Computed values

freestanding (101)-oriented Hf₀.₅Zr₀.₅O₂ thin film 8 cation layers thick, cut from the ferroelectric orthorhombic Pca2_1 phase, polarization along the c axis, alternating Hf/Zr layers, coverage of 1 HF per 37 Å² on each surface by r2SCAN+rVV10 (remark: not checked against measurements; it may have no barrier to the lower form; only metastable) → eff. coordination no., cation layer 7 from the positive-polarization side 6.1, eff. coordination no., cation layer 8 from the positive-polarization side 5.5